Simulation summary

r2SCAN+rVV10 predicts that Rb3AsSe4 [Pnma, no. 62] has a CBM effective mass of 0.82 m_e.
DFT (r2SCAN) predicts that Ca2CeH8 [Immm, no. 71] has a CBM effective mass of 25.00 m_e.
r2SCAN+rVV10 gives RbLiPdCl6 [P312, no. 149] a CBM effective mass of 9.30 m_e.
r2SCAN+rVV10 gives Sr3NbAs3O [Pnma, no. 62] a CBM effective mass of 0.97 m_e.
DFT (r2SCAN) gives ThFeAsN [P4/nmm] a CBM effective mass of 0.72 m_e.
DFT (r2SCAN) gives lithium hexahydroxoplatinate(IV) [P2_1/c, no. 14] a CBM effective mass of 1.90 m_e.
r2SCAN+rVV10 gives ZnGaCl4 [P-1, no. 2] a CBM effective mass of 1.10 m_e.
r2SCAN+U gives TlSr2FeO5 [Cmc2_1, no. 36] a CBM effective mass of 0.44 m_e.
r2SCAN+rVV10 gives BaCu2GeSe4 [I222, no. 23] a CBM effective mass of 0.38 m_e.
DFT (r2SCAN) gives LaCuZr2N4 [Cmcm, no. 63] a CBM effective mass of 0.90 m_e.
r2SCAN+rVV10 predicts that K4ZrS4 [P-1, no. 2] has a CBM effective mass of 1.10 m_e.
DFT (r2SCAN) gives TlTm2CuS4 [Cmcm, no. 63] a CBM effective mass of 0.63 m_e.